First-principles data

Q: What does HSE06 give for a (010)-oriented RuLaSi2 surface [P21/m] (film 6.1 angstroms in thickness) (remark: doubtful: it includes the strain energy of another functional's geometry)?
A: The surface formation energy is 1.6 J/m^2.

Task: estimate the r2SCAN result for a (10-10)-oriented CrLiRb2Br6 surface [P-3m1] (film 12.6 angstroms in thickness).
Answer: surface formation energy 0.1 J/m^2